Crystal, System, Functional, Remark, Result
Σ5 (740)_1/(810)_2 ATGB (rotation axis [001]) in FCC Rh, -, PBEsol, not checked against measurements, work of separation per unit area 4.24 J/m2
orthorhombic Pca2_1 HfO₂ with La and Gd on 3.12% and 3.12% of the cation sites and compensating V_O on 1.56% of the O sites, "stress-free, one Hf₃₀LaGdO₆₃ SQS, monodomain, 1 = long axis, 3 = polarization direction with fluorite as the nonpolar reference", PBEsol, not checked against measurements, piezoelectric stress coefficient e33 -1.43 C/m²; piezoelectric stress coefficient e31 -1.42 C/m²; piezoelectric stress coefficient e32 -1.52 C/m²; piezoelectric stress coefficient e15 -0.21 C/m²; piezoelectric stress coefficient e24 0.63 C/m²
asymmetric 46.4° grain boundary (12 -11 5)/(16 -3 -5) (Σ29) in CsCl-type RhAl, -, r2SCAN, -, largest-hole radius (distance to nearest atomic nucleus) 2.10 angstrom
"ZrO₂:(Y,Ta) in the polar Pca2₁ phase, on 3.12% and 3.12% of cation sites respectively", "stress-free, Zr₃₀YTaO₆₄ SQS supercell, one configuration", r2SCAN+rVV10, -, CN_eff(O) 3.4; average length of bonds to O 2.143 angstrom
"NH3 adsorbed on GaN(0001), with NH2 on three in four of the top Ga atoms and NH3 on the rest", "non-dissociative adsorption, θ = 0.95 nm⁻²", rev-vdW-DF2//r2SCAN+rVV10, not checked against measurements; the slab has an unscreened polarization field, ΔE_ads (negative means binding) -0.25 eV
a-In-Ga-Zn-O (In:Ga:Zn = 1:1:4) containing an O_i defect, "at a site where it rests at charge 0 as a peroxide ion, with O bonded to Zn at 1.94 Å, Zn at 2.02 Å, Zn at 2.26 Å, and O bonded to In at 2.11 Å, In at 2.19 Å", HSE06 (relaxed in HSE06), "a learned potential made the glass; not checked against measurements, and a related check on crystals missed; one site in one model", correlation energy U including structural relaxation -1.33 eV
Al-doped HfO2/SiO2 on Si(001), Si atom (bonded to 3 Si at 2.31 to 2.37 Å; 0.0 Å from the defect's centre; 0.7 Å into the Si from the Si/SiO2 interface at the channel's lower face) at a Si dangling bond (backed by three Si) (charge 0; spin moment 1 μB; 0.7 Å into the Si from the Si/SiO2 interface at the channel's lower face) in a stack, HSE06, one small model of the interface, IAO atomic charge of silicon in the electronic ground state -0.04 e
OH-terminated amorphous HfO₂ (6.7 OH nm⁻²), "reaction [C4H10N]* + Hf(NMe2)4 → NMe2* + [C4H10N]Hf(NMe2)3 (Hf(NMe2)4 = tetrakis(dimethylamido)hafnium) at a full inhibitor layer of butylamine (bound by BuNH2 + OH* → C4H10N* + H2O; 4.2 per nm²), less one molecule per cell,, cell footprint 1.19 nm²", optB88-vdW//r2SCAN+rVV10, not checked against measurements; in the adsorbed product the ligand only bridges to the surface; one patch of a glass that a learned potential made, reaction energy from the separated reactants to the adsorbed products -0.76 eV